Computed values

[r²SCAN+rVV10] tetragonal SrTiO3(001) (SrO termination), clean at the outset, carrying 5.0 adsorbed HCl per nm², in-plane supercell area: 1.21 nm2 (remark: a rebuilt layer, which a real surface needn't reach): mean Bader charge before the modification (lifted surface Sr bonded to 4 Cl of the added atoms) = 1.61 e, mean Bader charge after the modification (lifted surface Sr bonded to 4 Cl of the added atoms) = 1.62 e, mean length of the intact back bonds to O before the modification (lifted surface Sr bonded to 4 Cl of the added atoms) = 2.754 Å, mean length of the intact back bonds to O after the modification (lifted surface Sr bonded to 4 Cl of the added atoms) = 2.447 Å
[r²SCAN+rVV10] GaN(10-10) slab with 6.1 HBr per nm² adsorbed on its originally bare surface, in-plane supercell area: 0.99 nm2: mean Bader charge before the modification (surface N bonded to 1 H of the added atoms) = -1.59 e, mean Bader charge after the modification (surface N bonded to 1 H of the added atoms) = -1.52 e, mean length of the intact back bonds to Ga before the modification (surface N bonded to 1 H of the added atoms) = 1.858 Å, mean length of the intact back bonds to Ga after the modification (surface N bonded to 1 H of the added atoms) = 1.934 Å
[r²SCAN+rVV10] Ge(100)-(2×1), with one H on each dimer atom, after adsorbing 6.3 O per nm², 1.28 nm² cell (remark: a rebuilt layer, which a real surface needn't reach): mean Bader charge before the modification (surface Ge bonded to 2 O of the added atoms) = 0.31 e, mean Bader charge after the modification (surface Ge bonded to 2 O of the added atoms) = 1.27 e, mean length of the intact back bonds to Ge before the modification (surface Ge bonded to 2 O of the added atoms) = 2.447 Å, mean length of the intact back bonds to Ge after the modification (surface Ge bonded to 2 O of the added atoms) = 2.442 Å
[r²SCAN+rVV10] Cl/Si0.5Ge0.5(100)-(2×1) (one Cl per dimer atom) + 13.1 O(ads) per nm², in-plane supercell area: 1.23 nm2 (remark: a rebuilt layer, which a real surface needn't reach; one random arrangement of the alloy): mean Bader charge before the modification (surface Si bonded to 2 O of the added atoms) = 0.56 e, mean Bader charge after the modification (surface Si bonded to 2 O of the added atoms) = 2.19 e, mean length of the intact back bonds to Ge, Si before the modification (surface Si bonded to 2 O of the added atoms) = 2.388 Å, mean length of the intact back bonds to Ge, Si after the modification (surface Si bonded to 2 O of the added atoms) = 2.405 Å
[r²SCAN+rVV10] CoSi2(111) with an Si-Co-Si surface trilayer, originally bare, with an adsorbed Cl density of 0.9 atoms nm⁻², in-plane supercell area: 1.10 nm2: mean Bader charge before the modification (surface Co bonded to 1 Cl of the added atoms) = -1.02 e, mean Bader charge after the modification (surface Co bonded to 1 Cl of the added atoms) = -0.69 e, mean length of the intact back bonds to Si before the modification (surface Co bonded to 1 Cl of the added atoms) = 2.287 Å, mean length of the intact back bonds to Si after the modification (surface Co bonded to 1 Cl of the added atoms) = 2.339 Å
[r²SCAN+rVV10] amorphous InGaZnO4 with 12.0 HBr nm⁻² adsorbed on the clean surface, in-plane supercell area: 1.16 nm2 (remark: a rebuilt layer, which a real surface needn't reach; one patch of a glass that a learned potential made): mean Bader charge before the modification (surface Ga bonded to 1 Br of the added atoms) = 1.91 e, mean Bader charge after the modification (surface Ga bonded to 1 Br of the added atoms) = 1.86 e, mean length of the intact back bonds to O before the modification (surface Ga bonded to 1 Br of the added atoms) = 1.874 Å, mean length of the intact back bonds to O after the modification (surface Ga bonded to 1 Br of the added atoms) = 1.884 Å
[r²SCAN+rVV10] W(110)-(2×1)-O (0.5 ML, threefold hollow sites) after adsorption of 14.2 F atoms/nm², in-plane supercell area: 1.13 nm2 (remark: a rebuilt layer, which a real surface needn't reach): mean Bader charge before the modification (surface W bonded to 1 F of the added atoms) = 0.54 e, mean Bader charge after the modification (surface W bonded to 1 F of the added atoms) = 0.81 e, mean length of the intact back bonds to O, W before the modification (surface W bonded to 1 F of the added atoms) = 2.585 Å, mean length of the intact back bonds to O, W after the modification (surface W bonded to 1 F of the added atoms) = 2.574 Å
[r²SCAN+rVV10] F/Si(111), coverage 10.4 F nm⁻², adsorbed on the clean 2×2 adatom/rest-atom reconstruction, in-plane supercell area: 1.53 nm2 (remark: a rebuilt layer, which a real surface needn't reach): mean Bader charge before the modification (surface Si bonded to 1 F of the added atoms) = -0.02 e, mean Bader charge after the modification (surface Si bonded to 1 F of the added atoms) = 0.87 e, mean length of the intact back bonds to Si before the modification (surface Si bonded to 1 F of the added atoms) = 2.388 Å, mean length of the intact back bonds to Si after the modification (surface Si bonded to 1 F of the added atoms) = 2.347 Å
[r²SCAN+rVV10] clean Ir(100) surface after uptake of 13.6 Br atoms/nm², in-plane supercell area: 1.18 nm2 (remark: a rebuilt layer, which a real surface needn't reach): mean Bader charge before the modification (lifted surface Ir bonded to 6 Br of the added atoms) = -0.06 e, mean Bader charge after the modification (lifted surface Ir bonded to 6 Br of the added atoms) = 0.67 e
[r²SCAN+rVV10] Br/InP(110) with 5.4 Br atoms nm⁻² adsorbed on the originally clean surface, in-plane supercell area: 1.47 nm2 (remark: a rebuilt layer, which a real surface needn't reach): mean Bader charge before the modification (lifted surface In bonded to 2 Br of the added atoms) = 0.87 e, mean Bader charge after the modification (lifted surface In bonded to 2 Br of the added atoms) = 1.19 e, mean length of the intact back bonds to P before the modification (lifted surface In bonded to 2 Br of the added atoms) = 2.509 Å, mean length of the intact back bonds to P after the modification (lifted surface In bonded to 2 Br of the added atoms) = 2.677 Å
[r²SCAN+rVV10] clean amorphous Al2O3 surface after O-to-S exchange at 14.4 sites per nm², in-plane supercell area: 1.11 nm2 (remark: a rebuilt layer, which a real surface needn't reach; one patch of a glass that a learned potential made; the slab may be too thin): mean Bader charge before the modification (surface Al bonded to 1 S of the added atoms) = 2.59 e, mean Bader charge after the modification (surface Al bonded to 1 S of the added atoms) = 2.55 e, mean length of the intact back bonds to O before the modification (surface Al bonded to 1 S of the added atoms) = 1.835 Å, mean length of the intact back bonds to O after the modification (surface Al bonded to 1 S of the added atoms) = 1.847 Å
[r²SCAN+rVV10] β-Si3N4(0001) with 6.0 OH and 6.0 NH per nm², after adsorbing 4.0 HCl per nm², 1.50 nm² cell (remark: a rebuilt layer, which a real surface needn't reach; the starting surface has a lower form): mean Bader charge before the modification (surface Si bonded to 1 Cl of the added atoms) = 3.22 e, mean Bader charge after the modification (surface Si bonded to 1 Cl of the added atoms) = 3.18 e, mean length of the intact back bonds to N before the modification (surface Si bonded to 1 Cl of the added atoms) = 1.735 Å, mean length of the intact back bonds to N after the modification (surface Si bonded to 1 Cl of the added atoms) = 1.720 Å
[r²SCAN+rVV10] rearranged bare monoclinic ZrO2(001) after adsorption of 8.4 HCl/nm², in-plane supercell area: 1.07 nm2 (remark: a rebuilt layer, which a real surface needn't reach): mean Bader charge before the modification (surface Zr bonded to 2 Cl of the added atoms) = 2.60 e, mean Bader charge after the modification (surface Zr bonded to 2 Cl of the added atoms) = 2.65 e, mean length of the intact back bonds to O before the modification (surface Zr bonded to 2 Cl of the added atoms) = 2.102 Å, mean length of the intact back bonds to O after the modification (surface Zr bonded to 2 Cl of the added atoms) = 2.134 Å
[r²SCAN+rVV10] clean Au(100) surface after uptake of 0.7 I atoms/nm², in-plane supercell area: 1.34 nm2: mean Bader charge before the modification (surface Au bonded to 1 I of the added atoms) = -0.04 e, mean Bader charge after the modification (surface Au bonded to 1 I of the added atoms) = 0.00 e, mean length of the intact back bonds to Au before the modification (surface Au bonded to 1 I of the added atoms) = 2.891 Å, mean length of the intact back bonds to Au after the modification (surface Au bonded to 1 I of the added atoms) = 2.958 Å
[r²SCAN+rVV10] clean Ag(100) surface after uptake of 0.8 O atoms/nm², in-plane supercell area: 1.33 nm2: mean Bader charge before the modification (surface Ag bonded to 1 O of the added atoms) = -0.02 e, mean Bader charge after the modification (surface Ag bonded to 1 O of the added atoms) = 0.18 e, mean length of the intact back bonds to Ag before the modification (surface Ag bonded to 1 O of the added atoms) = 2.870 Å, mean length of the intact back bonds to Ag after the modification (surface Ag bonded to 1 O of the added atoms) = 2.905 Å
[r²SCAN+rVV10] anatase TiO2(001) with 1.6 HBr per nm² adsorbed on the clean surface, in-plane supercell area: 1.28 nm2 (remark: a rebuilt layer, which a real surface needn't reach; the starting surface has a lower form): mean Bader charge before the modification (surface O bonded to 1 H of the added atoms) = -1.10 e, mean Bader charge after the modification (surface O bonded to 1 H of the added atoms) = -1.13 e, mean length of the intact back bonds to Ti before the modification (surface O bonded to 1 H of the added atoms) = 2.195 Å, mean length of the intact back bonds to Ti after the modification (surface O bonded to 1 H of the added atoms) = 1.766 Å
[r²SCAN+rVV10] H-terminated 4H-SiC(000-1) (one H per top C atom) after adsorption of 2.0 HF per nm², in-plane supercell area: 0.98 nm2 (remark: a rebuilt layer, which a real surface needn't reach; on the hexagonally stacked one of this polytype's two terraces): mean Bader charge before the modification (surface C bonded to 1 H of the added atoms) = -2.89 e, mean Bader charge after the modification (surface C bonded to 1 H of the added atoms) = -2.16 e, mean length of the intact back bonds to Si before the modification (surface C bonded to 1 H of the added atoms) = 1.884 Å, mean length of the intact back bonds to Si after the modification (surface C bonded to 1 H of the added atoms) = 1.866 Å
[r²SCAN+rVV10] Cu2O(111) slab with 4.8 HCl per nm² adsorbed on its originally bare surface, in-plane supercell area: 1.24 nm2 (remark: a rebuilt layer, which a real surface needn't reach): mean Bader charge before the modification (lifted surface O bonded to 2 H of the added atoms) = -1.08 e, mean Bader charge after the modification (lifted surface O bonded to 2 H of the added atoms) = -1.19 e
[r²SCAN+rVV10] initially bare ZrN(100), after adsorbing 1.2 O per nm², 0.84 nm² cell (remark: a rebuilt layer, which a real surface needn't reach): mean Bader charge before the modification (surface Zr bonded to 1 O of the added atoms) = 1.99 e, mean Bader charge after the modification (surface Zr bonded to 1 O of the added atoms) = 2.25 e, mean length of the intact back bonds to N before the modification (surface Zr bonded to 1 O of the added atoms) = 2.293 Å, mean length of the intact back bonds to N after the modification (surface Zr bonded to 1 O of the added atoms) = 2.368 Å